Simulation summary

crystal  system  theory  remark  peak cross-section of the O K-edge absorption (the only peak) [Mb]
amorphous InGaZnO4  mean spectrum of 64 random O atoms, defect-free, 1 eV broadening, energy scale calibrated to ZnO's measured peak  r2SCAN with a full core hole  not checked against measurements; a learned potential made the glass  0.92